VNi3 in Pmmn | DFT (r2SCAN) | density ρ: 8.657 g/cm3 | mean distance to the closest neighbouring atom: 2.460 Å | cell parameter a: 4.071 Å | b lattice parameter: 4.925 Å | c: 4.343 Å | average distance between V and its 12 nearest neighbours: 2.491 Å
NbPt3 in I4/mmm, no. 139 | DFT (r2SCAN) | density ρ: 18.00 g/cm3 | mean distance to the closest neighbouring atom: 2.785 Å | cell parameter a: 3.939 Å | c: 8.063 Å | average distance between Pt and its 12 nearest neighbours: 2.807 Å